TiO2 (amorphous), reaction Ti-O + CH3OH → Ti-OCH3 + H-O of one molecule with one Ti-O bond, before any molecule comes, for a single 1.93 Å bond picked because its product lies low, with 5 O on the attacked Ti and 2 Ti on the leaving O at 155° to the bond / r2SCAN+rVV10 (remark: a learned potential made the glass) / Bader charge on the attacked Ti atom 2.32 e / Bader charge of the leaving oxygen -1.10 e